DFT results

* CdPb3SSe3, point defect Pb(Cd) (q = 0) in a sheet, 32 atoms per supercell: BEEF-vdW (remark: doubtful) ionization energy 4.77 eV
* intermetallic CoSn8 (P31m, No. 157), point defect Sn(i) (q = 0), cobalt-rich, 27 atoms/cell: HSE06 hybrid DFT (remark: doubtful: it includes the strain energy of another functional's geometry) ΔE_f 0.07 eV